Simulation summary

[hybrid DFT (HSE06)] wurtzite GaN [P63mc], Mn on Ga's site next to interstitial Li, charge +1, spin 2, about C1 symmetry, nucleus: Ga with 4 N at 1.88 to 2.00 Å and 1 Li at 2.33 Å, 3.39 Å from the atom with the most spin (remark: the isotropic part lacks core polarization): A_iso(⁶⁹Ga) = 21.8 MHz, ⁶⁹Ga anisotropic hyperfine parameter b (A∥ = a + 2b) = 1.50 MHz
[PBEsol on HSE06 geometries] beta-Ga2O3 [C2/m], Pt on Ga's site, charge 0, spin 1/2, on the Ga site with 6 O at a mean 2.00 Å, about C1 symmetry, nucleus: Ga with 6 O at 1.94 to 2.06 Å, 3.1 Å from the atom with the most spin (remark: the isotropic part lacks core polarization): A_iso(⁶⁹Ga) = -17.0 MHz, ⁶⁹Ga anisotropic hyperfine parameter b (A∥ = a + 2b) = 0.59 MHz
[hybrid DFT (HSE06)] cubic GaP, H interstitial adjacent to a Ga vacancy, charge -1, spin 1/2, about Cs symmetry, nucleus: Ga with 4 P at 2.34 to 2.39 Å, 5.83 Å from the atom with the most spin, mean of 2 alike (remark: the isotropic part lacks core polarization): A_iso(⁶⁹Ga) = 32.0 MHz, ⁶⁹Ga anisotropic hyperfine parameter b (A∥ = a + 2b) = 4.32 MHz
[DD-PBE0 on HSE06 geometries] zinc blende GaAs, Sn incorporated on the Ga sublattice adjacent to N incorporated on the As sublattice, charge 0, spin 1/2, about C3v symmetry, nucleus: Ga with 4 As at 2.45 to 2.46 Å, 6.47 Å from the atom with the most spin, mean of 3 alike (remark: a mean over unlike nuclei or directions; the isotropic part lacks core polarization): A_iso(⁶⁹Ga) = 82.6 MHz, ⁶⁹Ga anisotropic hyperfine parameter b (A∥ = a + 2b) = 4.02 MHz